Simulation summary

Task: estimate the ωB97M-V//ωB97X-D3(BJ) result for gaseous ScOCl (name: chlorooxoscandium).
Answer: change in the cation's energy on relaxing from the neutral's geometry -0.63 eV and change in the anion's energy on relaxing from the neutral's geometry -0.10 eV